Simulation summary

TiZr2TaSe8 in C2/m, neutral V_{Se} (site 4 of 4), 24-atom supercell by optB88-vdW → density of states within about 0.4 eV of the Fermi level 0.565 states/eV per atom
VRh3 in Pm-3m, Mo substituting for Rh, 1 in 24 by r2SCAN → density of states within about 0.4 eV of the Fermi level 0.715 states/eV per atom
HfAuAg in P4/nmm by HSE06 → density of states within about 0.4 eV of the Fermi level 0.346 states/eV per atom
Cu4Al3 in R3 by PBEsol → density of states within about 0.4 eV of the Fermi level 0.287 states/eV per atom, shear modulus (Hill average) 48.53 GPa, Young's modulus (Hill average) 129.6 GPa, elastic constant C11 200.3 GPa, elastic constant C12 99.64 GPa, elastic constant C13 83.70 GPa
Hf13Re2Te10 in I4, far pair by r2SCAN → density of states within about 0.4 eV of the Fermi level 0.403 states/eV per atom
famatinite-type Cu3AsSe4, Cl_{Se}, sublattice concentration 1/16 by r2SCAN → density of states within about 0.4 eV of the Fermi level 0.382 states/eV per atom
Hf2ZrTiN4 in P4/mmm, B_{N} (next to 4 Hf and 2 Zr), sublattice concentration 1/16 by PBEsol → density of states within about 0.4 eV of the Fermi level 0.374 states/eV per atom
Ba4Cu3Zn in Pmm2 by PBEsol → density of states within about 0.4 eV of the Fermi level 0.768 states/eV per atom
hcp Ag in P6_3/mmc, Nb_{Ag}, doped with 4.17% niobium by r2SCAN+rVV10 → density of states within about 0.4 eV of the Fermi level 0.355 states/eV per atom
BaAgAl3 in I4mm, neutral V_{Al} (4-fold site), 25-atom supercell by r2SCAN+SOC → density of states within about 0.4 eV of the Fermi level 0.391 states/eV per atom
TaWS4 in R3m, neutral Ta vacancy, 24-atom cell by HSE06+D3(BJ) → density of states within about 0.4 eV of the Fermi level 0.225 states/eV per atom
SrRuSn3 in I4mm, Al_{Sn} (6-fold site), sublattice concentration 1/15 by r2SCAN+rVV10+SOC (remark: doubtful: the cells may differ in a second way, such as a distortion that only some of them made, so their differences needn't come from the stated change) → density of states within about 0.4 eV of the Fermi level 0.553 states/eV per atom
Ag6InAu in P4/mmm by PBEsol → density of states within about 0.4 eV of the Fermi level 0.283 states/eV per atom, energy of mixing from Ag3In and Ag3Au in the Pm-3m structure -2.763 meV/atom
Sc3Co2Al4 in P-6, neutral Al_{Sc}, 27-atom supercell by SOGGA → density of states within about 0.4 eV of the Fermi level 0.583 states/eV per atom, spin polarisation near the Fermi level -7.33 %, net spin moment of the cell 1.352 μB, largest spin moment on one atom 0.480 μB
Fe3PdPtNi2 in P-1 by HSE03 (remark: doubtful: the cells may be in different spin or electronic states, so their differences needn't come from the stated change) → density of states within about 0.4 eV of the Fermi level 0.429 states/eV per atom, spin polarisation near the Fermi level -50.37 %, largest spin moment on one atom 3.344 μB
Pd2AuSe3 in P-3m1, Cu_{Au}, sublattice concentration 1/6 by r2SCAN → density of states within about 0.4 eV of the Fermi level 0.343 states/eV per atom
B1 CrN, Al_{Cr}, sublattice concentration 1/16 by HSE06 (remark: not the ground state) → density of states within about 0.4 eV of the Fermi level 0.029 states/eV per atom, spin polarisation near the Fermi level 83.86 %, net spin moment of the cell 45 μB, largest spin moment on one atom 2.683 μB
V5RuSi2 in P-4m2 by PBEsol → density of states within about 0.4 eV of the Fermi level 0.601 states/eV per atom
Pt2AgSe4 in I41/amd, Pd substituting for Pt, 1 in 8 by r2SCAN+SOC → density of states within about 0.4 eV of the Fermi level 0.463 states/eV per atom
CoNiMn2 in P4/mmm by PBEsol → density of states within about 0.4 eV of the Fermi level 0.817 states/eV per atom, spin polarisation near the Fermi level 33.32 %, largest spin moment on one atom 3.184 μB
Sr2Pd3AlSi4 in C222, Pt substituting for Pd (5-fold site), 1 in 9 by PBEsol → density of states within about 0.4 eV of the Fermi level 0.367 states/eV per atom
ScZrTi2P2 in I4mm by r2SCAN+SOC → density of states within about 0.4 eV of the Fermi level 0.698 states/eV per atom
V2MoSi2 in P4/mbm by PBEsol → density of states within about 0.4 eV of the Fermi level 0.825 states/eV per atom
α-Sr2VO4 in I4/mmm, Y_{Sr}, sublattice concentration 1/10 by PBEsol → density of states within about 0.4 eV of the Fermi level 0.273 states/eV per atom, spin polarisation near the Fermi level 70.78 %, net spin moment of the cell 5.267 μB, largest spin moment on one atom 0.919 μB